We ran DFT (r2SCAN) on ZnRhZr$_{2}$ (space group Amm2) and found that its hyperbolic bandwidth is 0.00 eV and its absorptive part ε$_{2}$ of the interband dielectric function averaged from 800 to 2500 nm is 52.